Crystal; Case; Theory; Remark; Quadrupole coupling C_Q of ⁷¹Ga [MHz]; Field-gradient asymmetry η
amorphous form of InGaZnO4; "Ga atom (with a share of the trapped electrons; neighbours O at 1.93, 1.94 and 2.05 Å; nearest metal Zn at 2.70 Å; 1.95 Å from the defect) at an O vacancy holding one H (charge -1; as H on metal; the missing O was bonded to 1 In, 2 Ga and 1 Zn; nearest metals Ga at 2.0 Å, Zn at 2.0 Å, Ga at 2.2 Å, In at 2.4 Å and Zn at 3.3 Å)"; LAK on r2SCAN geometries; "such values missed their lab check; a learned potential made the glass; it may ionize in a larger cell; metals trap two of the electrons, and in HSE06 such forms are almost never as stable as charge +1"; 30.9; 0.44